Simulation summary

cadmium metaborate (CdB2O4) (P63), ion: Cu, by: interstitial, directions: 1 / r2SCAN (on a learned potential's structures, which DFT didn't relax again where its forces were small, with any size correction from that potential's own relaxations) / copper interstitial migration energy along the most favorable pathway: 2.01 eV
spinel cobalt manganite / r2SCAN+U / ΔHf: -1.84 eV per atom
H4MnO5P2 (Cc) / r2SCAN+U+rVV10 / E_exf per unit area: 14.6 meV/Å²
AlCo8Fe7 (Pm-3m) / r2SCAN, from the Fermi surface / average plasma frequency: 5.70 eV
ordered MgSe0.5S0.5 (Pnma), gap: HSE06, wavelength: 589, thickness: 500 / r2SCAN with independent particles and HSE06's gap, where absorption reaches 1 per μm / photon energy at which the absorption coefficient reaches 1 μm⁻¹: 3.77 eV
RbCdAs (P4/nmm) / G0W0 with spin-orbit coupling / theoretical electronic band gap: 0.89 eV
Al2C7Mg2O3Si6 (P-3m1) / r2SCAN+rVV10 / magnetic moment: 0.00 Bohr magnetons per atom
O3TiV (R3c) / HSE06 / theoretical smallest direct gap: 1.84 eV / density: 4.74 g/cm^3 / E_compound − E_competing phases: 21 meV/atom
Heusler Cu2ZrAl (Fm-3m) / r2SCAN / ΔHf: -0.39 eV per atom
ZrTiO4 (P2/c), (22-1) surface / r2SCAN+rVV10 / specific surface energy: 1.05 J m⁻²
quicklime (CaO) (Pm-3m) / r2SCAN0 / ΔHf: -2.73 eV per atom; vs measured: CaO (rock-salt, Fm-3m): formation enthalpy -151.9 kcal/mol (298 K)
Ca3Ge7Lu3Ni16 (R3m) / r2SCAN / V/N: 14.2 Å^3/atom
AsBr3ClS4Sb3 (P1) / r2SCAN+rVV10 / ΔHf: -0.51 eV per atom
BaCrMg3O12P2 (P-3) / r2SCAN+rVV10 / V/N: 12.0 Å^3/atom
SiTe (P63mc) / optB86b-vdW / magnetic moment: 0.00 Bohr magnetons per atom
BKO5SiZn (I-4), spin polarisation off / r2SCAN / V/N: 15.4 Å^3/atom
Zr4GaSn3Po4 (P-42m) / r2SCAN / V/N: 25.1 Å^3/atom
FeNi12O13 (R-3), neutral Ni vacancy / r2SCAN+U / total magnetic moment change ΔM upon vacancy formation: 2 μ_B
thallium(I) trithiocarbonate (Tl2CS3) (Cmcm), (100) face / r2SCAN+rVV10 / specific surface energy: 0.26 J m⁻²
C5N3Re16 (P-6m2) / r2SCAN / density: 18.59 g/cm^3 / E_compound − E_competing phases: 5 meV/atom / cohesive energy: 7.19 eV per atom / N(EF): 0.26 per eV per atom
CoMgO4Sn (Imma) / HSE06 / theoretical smallest direct gap: 3.11 eV
AlF6Pd (P-1) / r2SCAN / density: 4.47 g/cm^3 / E_compound − E_competing phases: 74 meV/atom / cohesive energy: 4.22 eV per atom
Y3GeTe2 (Immm) / r2SCAN+rVV10 / V/N: 28.0 Å^3/atom
Ga4O7Sr (C2/c) / HSE06 / theoretical smallest direct gap: 4.35 eV / theoretical electronic band gap Eg with SOC included: 4.35 eV / density: 4.63 g/cm^3 / E_compound − E_competing phases: -17 meV/atom
Ba2Pt3Ag8Cd6 (R-3m), (01-12) surface / r2SCAN / work function Φ: 3.72 eV
Co3Ni2Pt (C2) / r2SCAN / bulk modulus K: 224 GPa
F4O2SnTi (P-1) / r2SCAN+rVV10 / density: 4.75 g/cm^3 / E_compound − E_competing phases: 52 meV/atom / cohesive energy: 5.14 eV per atom
ThNH (R-3m) / r2SCANh / V/N: 15.2 Å^3/atom
Cr2O6Sn (P42/mnm), (100) face / r2SCAN / work function Φ: 6.45 eV
AgFeSe2 (Ibam) / r2SCAN / shear modulus μ: 13 GPa / modulus of elasticity in tension: 33 GPa
RbMgAlP2 (P21/c) / r2SCAN / V/N: 24.5 Å^3/atom
AcBaO32Rb31Ti7 (P1) / r2SCANh / theoretical electronic band gap: 3.07 eV